According to r2SCAN, BaCoRhAs2 in I-4m2 has a volume per atom of 20.4 Å^3/atom.
According to HSE06, MgAl2Se2S2 in C2 (superlattice with a 1 + 1 repeat) has a formation enthalpy of -1.23 eV per atom.
According to r2SCAN, FeCo2Ir2ZnGa2 in P4mm (1 + 1 superlattice) has a M_orb for the most magnetic atomic species of 0.048 μB, an isotropic Poisson ratio (VRH) of 0.295, a longitudinal sound speed in the polycrystalline material of 5.211 km s⁻¹, a transverse elastic wave velocity in the polycrystal of 2.811 km s⁻¹ and a Debye temperature (elastic) of 401.3 K.
At the optB86b-vdW level, Ag2CuNiIn4 in P-6m2 (superlattice with a 1 + 1 repeat) (remark: doubtful: it includes the strain energy of another functional's geometry) shows a formation enthalpy of 0.08 eV per atom.
According to MACE-MPA-0 (machine-learned potential), LuVCo4 in F-43m has a formation enthalpy of -0.10 eV per atom.
At the PBEsol level, InBAl4P2Sb4 in Pmm2 (superlattice with a 2 + 2 repeat) shows a mean density of states in a window of roughly ±0.4 eV centred on EF of 0.102 states/eV per atom.
According to HSE06, NbTaCo3Ir in R3m (remark: doubtful) has a formation enthalpy of -0.29 eV per atom.
According to r2SCAN, LiLuPdGe in F-43m has a reciprocal of the direction-averaged inverse hole effective mass of 0.194 m0.